Within HISS, low-density amorphous InGaZnO₄ (5.24 g/cm³) with an O vacancy (sample-averaged, Fermi level at the conduction band minimum (n-type limit), ½O₂ reference) (remark: a learned potential made the glass; not checked against measurements) is found to have a formation energy at the most stable site in charge state +2 of 3.22 eV and a formation energy at the most stable site in charge state 0 of 2.68 eV.